Computed values

r²SCAN+rVV10 gives a slab model of the monoclinic Hf0.5Zr0.5O2 (110) surface (P21/c, free-standing, 8 cation layers) (cations ordered in alternating Hf and Zr planes, 2 H2O per surface, in-plane cell area 38 Å²) (remark: not checked against measurements) a mean bond distance from surface O to its 3 nearest-neighbor cations of 2.10 Å, a mean net Bader charge of surface O coordinated to 3 metal atoms of -1.31 e, a mean OH–cation bond distance for surface OH with 1 cation neighbour of 2.08 Å, a ⟨q_Bader⟩ of μ_1-OH at the surface of -0.70 e, an avg. M–OH bond length (surface OH, bound to 2 cations) of 2.19 Å and an average Bader charge of surface OH bonded to 2 cations of -0.70 e.
r²SCAN+rVV10 gives a slab model of the monoclinic ZrO2 (111) surface (P21/c, free-standing, 5 cation layers) (49 Å² surface cell, 6 H2O added to each of the top and bottom faces) (remark: not checked against measurements) a mean bond distance from surface O to its 3 nearest-neighbor cations of 2.12 Å, a mean net Bader charge of surface O coordinated to 3 metal atoms of -1.31 e, a mean bond distance from surface O to its 4 nearest-neighbor cations of 2.19 Å, a mean net Bader charge of surface O coordinated to 4 metal atoms of -1.36 e, a mean OH–cation bond distance for surface OH with 1 cation neighbour of 2.19 Å and a ⟨q_Bader⟩ of μ_1-OH at the surface of -0.70 e.
r²SCAN+rVV10 predicts that a free-standing (111) slab of polar orthorhombic (Pca21) HfO2 with 8 cation layers (P ∥ c, 4 H2O(ads) per face, 45 Å² cell) (remark: not checked against measurements) has a mean cation–O bond length for 3-coordinate O on the positively polarized surface of 2.10 Å, a mean Bader partial charge on oxygen atoms bridging 3 cations at the face toward which the polarization points of -1.32 e, a mean cation–O bond length for 4-coordinate O on the positively polarized surface of 2.18 Å, a mean Bader partial charge on oxygen atoms bridging 4 cations at the face toward which the polarization points of -1.34 e, an avg. OH–cation bond length (OH bound to 1 cation, positive polar face) of 2.13 Å and a Bader charge averaged over OH species bonded to 1 cation at the surface with positive bound charge of -0.71 e.